## hydroxylated α-cristobalite SiO₂(101) (single silanols, 4.9 OH/nm²), Hf atom (in C6H17HfN2Se; bonded to 2 N and Se, and to 2 O of the surface) of the adsorbed product of the step O-Hf(NEtMe)3* + H2Se → O-Hf(NEtMe)2(SeH)* + HNEtMe (earlier: Hf(NEtMe)4 binds at O-H and loses NEtMe as HNEtMe), surface concentration Γ = 0.61 nm⁻²
r2SCAN+rVV10 results
remark: the product may have lower forms
minimum Hf–N bond length: 2.01 Å
longest Hf–N bond: 2.02 Å
length of the Hf–Se bond: 2.64 Å
minimum Hf–O bond distance to the substrate: 1.98 Å
maximum Hf–O bond distance to the substrate: 2.48 Å
vertical offset Δz from the highest non-H atom of the pre-adsorption surface: 1.4 Å

## reaction Ru(EtCp)2* → Ru(EtCp)* + (EtCp)* on Ru(0001) precovered with 7.5 NH per nm², slab area 1.59 × 10⁻¹⁴ cm² per cell
harmonic transition-state theory on RPBE//rev-vdW-DF2 results
remark: a lower path, on which other bonds change too, may exist; the path may rise further; only an estimate, as no saddle converged; may be too fast, as any rise to the separated fragments isn't counted; the reactant is unbound in this method, so this means little
log10 of the forward rate constant in s⁻¹ at 200 °C: -21.2
log10 of the forward rate constant in s⁻¹ at 300 °C: -15.1
log10 of the forward rate constant in s⁻¹ at 400 °C: -10.8

## low-density a-InGaZnO₄ model with ρ = 5.53 g·cm⁻³, O atom (bonded to 4 In at 2.08 to 2.34 Å), sample 1, generated by quenching, no defect introduced
HSE06 on r2SCAN geometries results
remark: such values missed their lab check; a learned potential made the glass
¹⁷O quadrupolar coupling constant C_Q: 2.58 MHz

## wurtzite AlN (space group P63mc), Ru on Al's site, net spin 1 μB at charge +2 and 0 μB at charge +1
DFT (r2SCAN) results
remark: such values missed their lab check
emission FWHM at 0 K for electron capture in charge state +2: 0.51 eV